We ran PET-MAD-S 1.6 (machine-learned potential) on neutral interstitial nitrogen in Au3 In1 (No. 221) (32-atom cell, Au-rich) and found that its formation energy E_f is 2.47 eV. We ran r2SCAN on Ga substituting for Ti in Ti3AlC (Pm-3m) (1 in 24) and found that its lattice constant a is 4.163 Å, its avg. dopant–NN distance (2 neighbors) is 2.013 Å and its change in cell volume per atom is -0.292 %. We ran r2SCAN on rhenium substituting for tin in α-PbO2-type SnO2 (1 in 8) and found that its cell spin magnetic moment is 3 Bohr magnetons. When an isolated sheet of Ir1 P1 S3 Se1 (No. 12) (2 layers) is calculated with rVV10, the electron affinity χ is 4.48 eV. We ran SevenNet-0 (machine-learned potential) on Li2 Mg1 S1 Se3 Sn1 (No. 7) and found that its G_Hill is 11.91 GPa, its Young's modulus E in the Hill approximation is 31.40 GPa, its max. Γ phonon freq. (computed cell) is 322.7 cm^-1, its energy relative to the composition-weighted average of Li2MgSnS4 and Li2MgSnSe4 in their Pc forms is -1.694 meV/atom, its νH is 0.318 and its longitudinal acoustic velocity (polycrystalline average) is 3.593 km/s. When a neutral vanadium-on-titanium antisite in C3 N1 Ti2 V2 (No. 166) (32-atom cell, from the pure elements) is calculated with PBEsol, the formation energy E_f is 1.23 eV. When Bi1 Ca1 Cu1(010) surface (No. 62) (6.9 Å film) is calculated with HISS (remark: doubtful: it includes the strain energy of another functional's geometry), the surface energy is 0.72 J m-2. We ran rVV10+SOC on Ir3 Nb1(0001) surface (No. 194) (8.9 Å film) and found that its work function φ is 5.52 eV. We ran r2SCAN on Co1 Mn1 Ti4 (No. 10) and found that its volume per atom is 14.2 Å³/atom. We ran r2SCAN+rVV10 on lead substituting for bismuth in Bi1 La2 Sb1 Te2 (No. 115) (1 in 4) and found that its ΔE_sub is 0.57 eV. When Fe2 Ga1 Mn1 Ni4 (No. 38) is calculated with PBEsol (remark: doubtful: the cell and its end members may not have kept one structure), the energy relative to the composition-weighted average of MnFe6Ga and MnNi6Ga in their P-6m2 forms is 50.69 meV/atom. When Fe1 Ge2 Nb1(100) surface (No. 129) (7.2 Å film) is calculated with PET-OMat-S (machine-learned potential), the surface energy is 1.66 J m-2. When Ag2 Al1 Ga1 S4 (No. 5) is calculated with HSE06, the energy relative to the composition-weighted average of AgGaS2 and AgAlS2 in their I-42d forms is 1.080 meV/atom. We ran LDA on Ba2 Ni1 O4(001) surface (No. 139) (6.4 Å film) and found that its electronic density of states near the Fermi level (within about 0.2 eV) is 0.987 states/eV per atom. When Ca2 Cl2 F1 H1 (No. 115) is calculated with HSE06+D3(BJ), the elastic constant C44 is 38.54 GPa, the νH is 0.260, the longitudinal acoustic velocity (polycrystalline average) is 5.884 km/s, the vt (polycrystal) is 3.351 km/s and the Debye temperature from elastic wave velocities is 437.4 K. When selenium substituting for phosphorus in O1 P2 S3 Sc6 (No. 2) (1 in 6) is calculated with HSE06, the ΔE_sub is 0.25 eV. When Cu1 La1 S2(100) surface (No. 62) (7.2 Å film) is calculated with r2SCAN, the valence band maximum below the vacuum level is 4.99 eV. When Ca1 La1 Sr2 Te4 (No. 10) is calculated with r2SCAN, the B0 is 41 GPa. When P substituting for Ti in CaTi2O4 (Cmcm) (25% P) is calculated with HSE06, the electronic density of states near the Fermi level (within about 0.4 eV) is 0.089 states/eV per atom. We ran MS-PBEl on Mo12 Pb3 Rh1 (No. 202) (remark: doubtful: it includes the strain energy of another functional's geometry) and found that its energy relative to the composition-weighted average of Mo3Rh and Mo3Pb in their Pm-3n forms is -1.913 meV/atom. We ran r2SCAN on Ti4 W1(010) surface (No. 11) (9.1 Å film) and found that its calculated electronic band gap is 0.00 eV. When Ag2 In1 Mg2(100) surface (No. 127) (7.5 Å film) is calculated with mBEEF (remark: doubtful: it includes the strain energy of another functional's geometry), the surface energy is 0.85 J m-2. We ran PBEsol on Cd1 Hg1 S2 (No. 65) and found that its energy relative to the composition-weighted average of HgS and CdS in their P42/mnm forms is 5.294 meV/atom. We ran r2SCAN on C1 Si1 Ti3(001) surface (No. 62) (17.6 Å film) and found that its work function φ is 4.03 eV.